Simulation summary

formula & space group & theory & result \\
\hline
rhombohedral YGa$_3$ intermetallic & R$\bar{3}$m, rhombohedral & DFT-r2SCAN & maximum ρλ over the transport axes 25.6 ×10⁻¹⁶ Ω m² \\
cubic FeCo$_3$ intermetallic & Fm$\bar{3}$m, cubic & DFT-r2SCAN & NN Co–Co separation 2.44 Å; first-neighbor distance r(Fe–Co) 2.44 Å \\